First-principles data

With r²SCAN, we obtain for an isolated 0.49 nm thick (111) slab of Nb3Al (Pm-3n, cubic) (7 atomic layers, Al-terminated on both sides, T = 300 K, transport along [10-1]) (remark: not checked against measurements) a ballistic conductance per unit width G/W of 2.70 G₀/nm, a ballistic conductance per unit cross-sectional area of 0.429 ×10¹⁵ S/m², a ballistic conductance per unit area relative to bulk of 0.429 and a conductivity normalised by its bulk value at the same constant τ of 0.390.
Calculations on Ta on Hf's site near the interface of amorphous HfO2 on amorphous SiO2 (0.1 Å into the amorphous HfO2 from interface 2, at a site bonded to 7 O) with HISS (remark: one site in one model; includes a wider rearrangement of the stack; not converged with the cell's size; the same calculation in HSE06 missed its lab check) yield an effective electron correlation energy, U_eff, of the defect in charge state -1 of 0.55 eV, an effective electron correlation energy, U_eff, of the defect in charge state -2 of -0.15 eV and an effective electron correlation energy, U_eff, of the defect in charge state -3 of 1.25 eV.
With GGA-PBEsol, we obtain for the band of the rock of NH2 bonded to two Si (one mode per cell) at the reacting site after the step N-MoF5* + NH3 → N-MoF4(NH2)* + HF (earlier: MoF6 binds at N-H and loses F as HF; one surface proton had also moved) on β-Si3N4(0001) with NH2 and NH coverages of 6.0 and 6.0 nm⁻² (1.5 nm² per periodic cell) (remark: not checked against measurements; the product may have lower forms; less sure, as it couples to atoms that were held; rough, from few k-points) an IR intensity per cell summed over both in-plane directions of 55 km/mol.
Calculations on K on Al's site in GaAl7N8 (Cm) (an ordered alloy, on the 2a site with 4 N neighbours at a mean 1.90 Å) with HSE (remark: a lower state may be missing) yield a no-phonon line energy for electron trapping by the defect in charge state -1 of 3.05 eV, a relaxation energy for electron capture in charge state -1 of 0.88 eV, an average phonon energy for electron capture in charge state -1 of 71 meV, a Huang–Rhys factor (lower bound) for electron capture in the -1 charge state of 12.4, a classical barrier for electron capture by multiphonon emission at a center of charge -1 of 1.34 eV and a PL peak position for radiative electron capture by the -1 charge state of 2.17 eV.
Calculations on water-solvated HfF3-NH2 (prior to attack on the bond marked by the dash) with B3LYP-D4/C-PCM yield an internuclear distance of the scissile Hf–N bond to the leaving group of 2.023 angstrom.
Calculations on a Si dangling bond (backed by three Si, a centre of the Pb family) with added O near the interface of SiO2 layer on Si0.75Ge0.25(110) strained to match silicon in-plane (0.8 Å deep in Si0.75Ge0.25, measured from interface 2) with HSE (remark: one site in one model; a lower structure may be missing; the passivant also bonds to other atoms; the defect moves or rebonds away from this site; this method missed its lab check) yield a Fermi level position above the Si0.75Ge0.25 VBM where the stable charge state changes between +1 and 0 of 0.32 eV.
Calculations on the reaction Ti(N(CH3)2)2Cl2* + H* → Ti(N(CH3)2)2Cl* + HCl* on Si-terminated C54-TiSi2(111) precovered with 13.9 H per nm² (slab cell with a surface area of 1.36 nm²) with harmonic transition-state theory on optB88-vdW//rev-vdW-DF2 (remark: the same calculation in rev-vdW-DF2 missed its lab check on clean surfaces' barriers; the surface itself rearranges; the barrier may be too high, as the path starts above the reactants' lowest state; the layer rearranges into a higher form than its reference, and a lower one may exist; may include a further rebuilding of the surface; may be too fast, as any rise to the separated fragments isn't counted) yield a 200 °C forward rate constant per site at unit coverages, log10(k/s⁻¹) of -11.6, a 300 °C forward rate constant per site at unit coverages, log10(k/s⁻¹) of -7.2 and a 400 °C forward rate constant per site at unit coverages, log10(k/s⁻¹) of -4.2.
With r²SCAN+rVV10, we obtain for the reaction B(C2H5)3(g) → B(C2H5)2* + C2H5* (dissociative adsorption; B(C2H5)2 goes to the N atom and C2H5 to the Ga atom) at two bonded surface atoms (bare Ga and bare N) on clean GaN(11-20) (1.14 nm² cell) a saddle-point distance R(B···N) of the bond formed in the reaction of 1.56 angstrom, a saddle-point distance R(C···Ga) of the bond formed in the reaction of 2.14 angstrom, a saddle-point distance R(B···C) of the bond broken in the reaction of 2.07 angstrom and a lower bound on the imaginary frequency of the transition state of 323 1/cm.
Calculations on an Al atom (bonded to 3 O at 1.75 to 1.78 Å and 1 N at 1.84 Å; bonded to the added N; 1.7 Å into the amorphous Al2O3 from the interface) at an O vacancy with 2 N in place of 2 O beside it (charge +2; 0.6 Å into the amorphous Al2O3 from the interface) in a stack of amorphous Al2O3 on amorphous InGaZnO4 with PBEsol ΔSCF on HSE06 geometries (remark: atoms' shifts narrowly missed their lab check; one small model of the interface; includes a wider rearrangement of the stack; an unsure alignment; atoms move off their sites; the frozen core made Al's shifts 12% off in test molecules) yield an Al 2p core-level shift with respect to the mean binding energy in the interior of a-Al2O3 without the defect of -0.08 eV, an aluminum 2p chemical shift excluding final-state screening, referred to the average photoemission line inside the amorphous Al2O3 film without the defect of 0.13 eV and a final-state relaxation component of the aluminum 2p photoemission shift from the average line inside the amorphous Al2O3 before the defect is introduced of -0.21 eV.
Calculations on an O atom (neighbours Ga at 1.86 Å (which has 4 O), Ga at 1.98 Å (4 O), In at 2.14 Å (6 O); 3.08 Å from the defect) at an O vacancy holding one H (charge 0; as H on metal; the missing O was bonded to 1 In and 2 Ga; nearest metals Ga at 1.7 Å, Ga at 1.9 Å, Ga at 3.0 Å, Ga at 3.2 Å and In at 3.3 Å) in amorphous indium gallium oxide with an atomic In:Ga ratio of 1:2 with LAK on r²SCAN geometries (remark: a learned potential made the glass; it may ionize in a larger cell; this form is never the stable one in HSE06) yield a s-orbital spin population in the atom's PAW sphere of 0.010 electrons and a p spin population ρp inside the atom's PAW sphere of 0.072 electrons.
Calculations on the etch step (*Ge)2(*GeF)GeF + Cl2(g) → (*Ge)2GeClF + *GeClF (Cl2 breaking the Ge-Ge dimer bond) on F-terminated Ge(100)-(2×1) (one F per dimer atom) (A_cell = 1.28 nm²) with r²SCAN+rVV10 (remark: a state is metallic, and so sensitive to the k-mesh) yield a zero-point energy correction to the barrier relative to the adsorbed reactant of -0.03 eV and a ΔZPE (separated reactants → TS) of -0.01 eV.
With ωB97M-V//ωB97X-D3(BJ), we obtain for the gas-phase insertion WH2Cp2 + GeH2 → WH(GeH3)Cp2 an Eckart tunnelling correction κ for the highest-energy TS at 100 °C of 1, an Eckart tunnelling correction κ for the highest-energy TS at 200 °C of 1, an Eckart tunnelling correction κ for the highest-energy TS at 300 °C of 1 and an Eckart tunnelling correction κ for the highest-energy TS at 400 °C of 1.
With LAK on r²SCAN geometries, we obtain for an O atom (bonded to 1 In, 1 Ga and 1 Zn at 1.81 to 2.13 Å) in amorphous In-Ga-Zn oxide (In:Ga:Zn = 2:3:1) (defect-free, quenched sample 7) (remark: such values missed their lab check; a learned potential made the glass) a ¹⁷O quadrupole coupling C_Q (eQV_zz/h) of 5.04 MHz.
With optB86b-vdW on r²SCAN geometries, we obtain for vacancy-mediated germanium diffusion in TiB2 (P6/mmm, hexagonal) (occupying the Ti lattice site, associated with a missing Ti atom) (remark: not checked against measurements; activation energies built on it missed their lab check) a migration energy in the (001) plane of 4.74 eV, an upper bound on the 3D migration barrier of 8.29 eV and a maximum saddle-point energy of the dopant-moving jumps, with the lowest dopant–vacancy pair as zero of 4.74 eV.
With r²SCAN, we obtain for an O atom (bonded to 4 In; 3.57 Å from the defect) at an O vacancy (charge +2; the missing O was bonded to 3 In; nearest metals In at 2.2 Å, In at 2.4 Å, In at 2.7 Å, Zn at 2.9 Å and In at 3.4 Å) in amorphous indium zinc oxide with an atomic In:Zn ratio of 5:1 (remark: not checked against measurements; a learned potential made the glass; without the cell's charged background, about 0.2 eV higher per unit of positive charge; with the core hole its sign may differ) an initial-state O 1s core-level shift (CLS) from the mean O binding energy in the defect-free film of 0.21 eV and a ΔEB(O 1s, initial state) with respect to the same site in the defect-free cell of 0.10 eV.
With rev-vdW-DF2, we obtain for Mo(PF3)3* dissociating to Mo(PF3)2* + PF3* on Mo/Si-terminated tetragonal MoSi2 (110) (remark: this method missed its lab check; a ligand is bound by another atom than usual; no saddle, and the path may rise further; the top lies below the separated reactants or products) an energy of the highest point on the proposed path relative to the adsorbed reactant of 0.11 eV.
Calculations on the first intermediate in the aqueous cleavage of the Si-N bond of Si(CH3)2(NH2)-NHSiH3 (a cluster model of SiCN) by H2PO4⁻ (3 further explicit waters, etchant at 1 mol/L, associative path; at this point: adduct) with ωB97M-V/SMD//B3LYP-D4 yield a Wiberg bond order between the central Si and the leaving N of 0.76, an IAO charge on the central Si atom of 1.57 e, an IAO charge q(N) of the leaving atom of -1.15 e and a Wiberg bond index (WBI) for the new Si-O bond of 0.50.
With r²SCAN, we obtain for Ni3Si (Pm-3m, cubic) (L1_2 structure, uniaxial tension along [111], all other stress components relaxed) (remark: past the first instability in r2SCAN) an effective elastic modulus of the slowest sound wave at tensile strain ε = 10% of 34.1 GPa and an effective elastic modulus of the slowest sound wave at tensile strain ε = 17.5% of 4.0 GPa.
Calculations on interstitial C in C (Fd-3m) (net spin 0 μB at charge 0 and 1 μB at charge -1) with HSE (remark: the spin is unsure; may be a broken-symmetry spin state; such values missed their lab check) yield a structural relaxation energy of the q = 0 state from the atomic positions of the q = -1 state of 0.10 eV, a mean number of phonons emitted (Huang–Rhys factor) on relaxing in charge state 0 from the charge -1 geometry of 1.5, an effective phonon energy ħΩ in charge state 0, along the 0/-1 configuration coordinate of 64 meV, a structural relaxation energy of the q = -1 state from the atomic positions of the q = 0 state of 0.07 eV, a mean number of phonons emitted (Huang–Rhys factor) on relaxing in charge state -1 from the charge 0 geometry of 0.95 and an effective phonon energy ħΩ in charge state -1, along the 0/-1 configuration coordinate of 76 meV.
With HSE, we obtain for the F_{O}-V_{La} associate in hexagonal La2O3 (charge -3, spin 1/2, on the O site with 4 La at a mean 2.39 Å, about Cs symmetry, nucleus: La with 7 O at 2.33 to 2.70 Å, 3.87 Å from the atom with the most spin, mean of 2 alike) (remark: hardly checked against measurements for such a metal; the orbital term is left out, and may be large; the isotropic part lacks core polarization) a ¹³⁹La isotropic hyperfine coupling constant of 17.8 MHz and a b(¹³⁹La) (A∥ = a_iso + 2b) of -0.29 MHz.
Calculations on an ordered monolayer of the amine C10H6F17N (R-NH2 → RNH2*, R = 1H,1H,2H,2H-perfluorodecyl) on (111) face of bare iridium (areal density 2.62 nm⁻², 1-molecule supercell) with r²SCAN+rVV10 on rev-vdW-DF2 geometries (remark: not checked against measurements) yield a work function Φ of the uncoated substrate of 5.65 eV.
With HSE, we obtain for La on Hf's site next to interstitial H in HfZrO4 (Pc) (polar orthorhombic phase, Hf and Zr in alternate (001) planes, charge +1, spin 1/2, about C1 symmetry, nucleus: H with 1 O at 0.98 Å, 1 Zr at 2.41 Å, 1 Hf at 2.47 Å and 1 La at 2.92 Å, part of the defect, 5.01 Å from the atom with the most spin) (remark: a lower, rearranged state exists) a smallest-magnitude principal value of the ¹H hyperfine tensor of -0.43 MHz, an intermediate-magnitude principal value of the ¹H hyperfine tensor of -0.47 MHz and a largest-magnitude principal value of the ¹H hyperfine tensor of 0.95 MHz.
Calculations on the transition state of the gas-phase ligand exchange SiH2(CH3)2 + SiH4 → SiH3CH3 + SiH3CH3 (reaction path with spin multiplicity 1) with ωB97X-D3(BJ) yield an interatomic distance R(Si-C) of the cleaving bond of 2.14 angstrom, a Mayer bond order of the breaking Si–C bond of 0.57, an interatomic distance R(Si-H) of the cleaving bond of 1.68 angstrom, a Mayer bond order of the breaking Si–H bond of 0.45, a r_Si–H (forming bond) of 1.69 angstrom and a MBO of the forming Si–H bond of 0.42.
With r²SCAN ΔSCF, we obtain for a Zn atom (with a share of the trapped electrons; neighbours O at 1.95, 1.95 and 2.07 Å; nearest metal In at 2.68 Å; 1.95 Å from the defect) at an O vacancy (charge 0; the missing O was bonded to 2 In and 2 Zn; nearest metals In at 1.2 Å, Zn at 2.0 Å, In at 2.5 Å, Zn at 2.7 Å and Zn at 3.6 Å) in amorphous In-Zn oxide (In:Zn = 1:5) (remark: not checked against measurements; a learned potential made the glass) a Zn 2p core-level binding energy shift relative to the Zn average in the defect-free film of -0.01 eV.
With PBEsol ΔSCF on r²SCAN+rVV10 geometries, we obtain for a surface Hf atom (bonded to 6 O, and to Cl of the adsorbate; 1.9 Å below the adsorbate-free surface's top heavy atom; one of 2 alike) beside intact adsorbed PCl3 on surface-hydroxylated m-HfO2(-111) (2.3 OH_t and 2.3 OH_br per nm²) (surface concentration Γ = 0.76 nm⁻²) (remark: its lab check passed, but had no case like this; at best metastable, as a reacted form is lower; less sure for a transition metal in a compound) a Hf 4f7/2 binding energy shift relative to the substrate peak of 0.14 eV.
Calculations on S trapped at a vacancy of Si in ZrSi2 (Cmcm) (the lowest of the inequivalent Si sites) with r²SCAN+rVV10 on rescaled r²SCAN geometries (remark: not checked against measurements; includes the vacancy's move to another kind of site) yield a log₁₀ cv for 50% S trapping at 100 °C (cv in vacancies per host atom) of -50.8, a log₁₀ cv for 50% S trapping at 400 °C (cv in vacancies per host atom) of -28.2 and a log₁₀ cv for 50% S trapping at 800 °C (cv in vacancies per host atom) of -17.7.
With DFT-LDA, we obtain for monoclinic P21/c Hf0.5Zr0.5O2 with 3.12% cation-site Ba doping and 1.56% of O sites vacant for charge compensation (lattice-matched to the polar phase's (001) plane under -2% biaxial strain, own minimum-energy orientation, cation disorder from a single Zr16Hf15BaO63 SQS) (remark: not checked against measurements) an energy relative to the polar orthorhombic Pca2_1 film of -17.1 meV per formula unit.
Calculations on calcium- and titanium-codoped wurtzite AlN, with 8.33% and 8.33% of cation sites occupied, respectively ((0001) film, biaxial strain ε = +2%, one Al40Ca4Ti4N48 quasirandom cell, lowest-lying unconstrained +P to −P path found, 48 f.u.) with GGA-PBEsol (remark: not checked against measurements) yield a ferroelectric switching barrier of 62.4 meV per formula unit.
With transition-state theory on RPBE//r²SCAN+rVV10, we obtain for the reaction O-SiH3* + H2O2 → O-SiH2(OH)* + H2O (oxidant's insertion; following O-H* + SiH3(NiPr2) → O-SiH3* + HNiPr2; the grafted Si is bonded to one O of the surface) on α-cristobalite SiO2(101) with 4.9 single silanols per nm² (1.63 nm² cell) (remark: not checked against measurements) a log10(k/s⁻¹) from the adsorbed state at 300 °C of 5.8 and a log10(k/s⁻¹) from the adsorbed state at 400 °C of 6.6.
With HSE, we obtain for the Mg_{Zn}-W_{In} associate in InGaZnO4 (P2/m, monoclinic) (Ga and Zn ordered in rows, charge +1, spin 1, on the In site with 6 O at a mean 2.19 Å, about C1 symmetry, nucleus: W with 6 O at 2.02 to 2.12 Å, part of the defect and with the most spin) (remark: transition-metal guests' couplings missed their lab check; sensitive to the k-mesh; much of the isotropic part may be the PAW potential's error; the PAW potential made test molecules' isotropic parts too large; rough, as it's sensitive to the k-mesh; the orbital term is left out, and may be large; the isotropic part lacks core polarization; in a test radical the isotropic part was over 25% off the all-electron value) a ¹⁸³W hyperfine tensor principal value of smallest magnitude of -78.3 MHz, a ¹⁸³W A-tensor principal component with the second-largest absolute value of -126 MHz and a largest-magnitude principal value of the ¹⁸³W hyperfine tensor of -131 MHz.
Calculations on AlAs (F-43m, cubic) (equitriaxial tensile stress state) with r²SCAN yield a frequency of the softest non-translational phonon mode in a small supercell under 12% mean linear strain (negative values denote imaginary modes) of 2.84 THz.
With RPBE on rescaled r²SCAN geometries, we obtain for an isolated [100] wire in vacuum, 0.64 nm in diameter, of Ni2Si (Pnma, orthorhombic) (Ni10Si5 per period, 15 atoms in total) (remark: this method missed its lab check on elements' work functions; partly reconstructed from the ideal cut) a work function of 4.56 eV.